Computed values

According to DFT (r2SCAN), SrAg5Ga in I-4m2 has an atomic volume of 19.9 Å³/atom.

According to PBEsol+SOC, VMoSe3Te in P3m1 has a DOS within ~0.2 eV of EF of 0.331 states/eV per atom, a highest spin moment of any atom of 0.859 μ_B and a maximum magnitude of the site-projected orbital moment of 0.008 μ_B.

At the PET-OMAD-S (machine-learned potential) level, BeCdPb2P4 in I-4 (remark: without LO-TO splitting) shows a highest Γ-point phonon frequency of 546 cm⁻¹.

At the vdW-DF2 level, Ba4PbTe5 in I4/mmm shows an atomic volume of 45.5 Å³/atom.

According to r2SCAN+D4, BiSb3P4O4 in P1 (remark: doubtful: it includes the strain energy of another functional's geometry) has a formation energy per atom of -0.86 eV/atom.

At the MACE-MPA-0 (machine-learned potential) level, CsNa2P in R3m shows an elastic stiffness constant C44 of 5.22 GPa and a ν_VRH of 0.239.

According to DFT (r2SCAN), Ca2Pd3Au in R-3m has a formation energy per atom of -0.75 eV/atom.

According to PBEsol+D3, strontium metasilicate (SrSiO3) in Pm-3m (at 15 GPa) has a calculated lowest direct band-gap energy E_dir of 4.476 eV.

Experiment gives unstrained Co2MnGa (L21, Fm-3m) an ordered moment of 3 μB (for Mn). According to DFT (LDA), Heusler Co2MnGa in Fm-3m (+4.5% uniaxial strain along [111], other dimensions held) has a DOS within ~0.2 eV of EF of 0.570 states/eV per atom, a mean magnitude of the group velocity on the Fermi surface of 1.806 10⁵ m/s, a spin polarisation of the electronic states near the Fermi level of 80.67 %, a highest spin moment of any atom of 2.570 μ_B, a ΔE vs. the undeformed cell of 27.05 meV atom⁻¹ and a uniaxial stress σ (positive in tension) of 16.85 GPa.

At the DFT (r2SCAN) level, Ta3Mn3Ir3Al2Tl in Imm2 (-1.5% biaxial strain in the (001) plane) shows a ΔE vs. the undeformed cell of 8.207 meV atom⁻¹ and a mean in-plane stress σ∥ (positive = tensile) of -6.023 GPa.

According to PET-MAD-S 1.6 (machine-learned potential), KBe4As3 in P4/mmm has an atomic volume of 17.3 Å³/atom.

According to PET-OMAD-S (machine-learned potential), RuAl3 in P4_2/mnm has a maximum zone-centre vibrational frequency of the computational cell of 434.3 cm⁻¹.

According to DFT (r2SCAN), Nb5Ni in Cmmm has a distance from nickel to the furthest atom in its first coordination sphere of 3.303 Å.

According to MS0, SnPt3Ge2 in P6/mmm has an atomic volume of 18.3 Å³/atom.

At the PET-MAD-S 1.6 (machine-learned potential) level, Pd3Si in C2/m shows a GH of 46.50 GPa, a Hill-averaged Young's modulus of 126.3 GPa, a maximum zone-centre vibrational frequency of the computational cell of 358.6 cm⁻¹, a ν_VRH of 0.358, a longitudinal wave velocity of the polycrystalline aggregate of 4.596 km s⁻¹ and a transverse wave speed cT in a polycrystalline solid of 2.158 km s⁻¹.

At the hybrid DFT (HSE06) level, Ag3PdCu2Sn2 in Amm2 (remark: doubtful: differences from other cells or methods may come from unequal k-meshes, smearings or other settings) shows a DOS within ~0.2 eV of EF of 0.280 states/eV per atom.

At the SCAN+rVV10 level, Tl6WO12 in R-3 (on the lattice of Sc6WO12) shows a calculated band gap of 1.12 eV.

At the DFT-PBEsol level, MgCdZn2S3Se in Cm shows an atomic volume of 22.1 Å³/atom.

At the DFT (r2SCAN) level, KTlS in P3m1 shows a hole effective mass (harmonic mean over directions) of 1.138 m_e.

According to DFT-PBEsol, TiIr2Au in P4/mmm has a formation energy per atom of -0.47 eV/atom.

As measured, unstrained Mg2SiO4 (forsterite, Pnma) has a size of the birefringence of 0.035 (at 589 nm). As measured, unstrained Mg2SiO4 (olivine) has a refractive index of 1.651 (at 589 nm, mean index). At the DFT (r2SCAN) level, dimagnesium silicate (Mg2SiO4) in P-3m1 (+3% biaxial strain in the (0001) plane, other dimensions held) shows a min. optical phonon freq. at Γ (imag. as negative) of 152.3 cm⁻¹, a mean clamped-ion dielectric constant of 2.694, a n∞ (orientational average) of 1.641 and an optical anisotropy Δn (ne − no) of 0.016.

According to mBEEF, HfPt2S5Se in P3m1 (remark: doubtful: it includes the strain energy of another functional's geometry) has a formation energy per atom of -0.81 eV/atom.

At the TASK level, Ca2MgN2 in C2/m (+0.5% biaxial strain in the (001) plane) shows a calculated lowest direct band-gap energy E_dir of 1.394 eV.

According to BLYP, ordered Mg0.5Hg0.5Te in Pmn2_1 has a calculated lowest direct band-gap energy E_dir of 0.240 eV.